Computed values

r2SCAN predicts that a Ge–B defect pair (Ge<sub>Si</sub>–B<sub>Si</sub>) in beta-N<sub>4</sub>Si<sub>3</sub> in P6<sub>3</sub>/m (defect charge of -1) has a QTAIM charge of a single N atom 0.9 Å away from the defect centre of -2.02 e, a QTAIM charge of a single N atom 1.9 Å away from the defect centre of -2.27 e, a mean Bader charge per atom for 2 N atoms lying 2.5 Å from the defect center of -2.11 e, a QTAIM charge of a single Si atom 2.6 Å away from the defect centre of 3.10 e, a mean Bader charge per atom for 2 N atoms lying 2.7 Å from the defect center of -2.28 e and a QTAIM charge of a single N atom 3.1 Å away from the defect centre of -2.13 e.